{"formula": "tetragonal In5Ga3Te8", "sg": "I4/mmm", "xc": "PBEsol", "density of states N(E) averaged over approximately EF ± 0.4 eV [states/eV per atom]": 0.398}
{"formula": "(010)-oriented monoclinic Cu5Sb surface", "sg": "C2/m", "case": "3.7 Å film", "xc": "r2SCAN", "mean distance to the closest neighbouring atom [Å]": 2.471, "slab thickness between the outermost nuclei [Å]": 2.383, "minimum nearest-neighbour distance [Å]": 2.423}
{"formula": "Ti2ZnSn", "sg": "P4/mmm", "case": "Pb substituting for Sn, 1 in 8", "xc": "HSE06", "density of states N(E) averaged over approximately EF ± 0.4 eV [states/eV per atom]": 0.507}
{"formula": "Sr4GeTeI2", "sg": "P2/m", "case": "neutral Ge-on-I antisite (site 1 of 2), 32-atom cell", "xc": "r2SCAN", "average nearest-neighbor outward relaxation at the defect site [Å]": -0.237, "largest displacement of a host atom [Å]": 0.286}